Calculated properties

| Compound | Space group | Functional | Energy of formation [eV/atom] |
|---|---|---|---|
| tetragonal BiMgK | No. 129 | r²SCAN+rVV10 | -0.62 |
| monoclinic ordered Ge0.5Si0.5As | No. 6 | r2SCAN | -0.06 |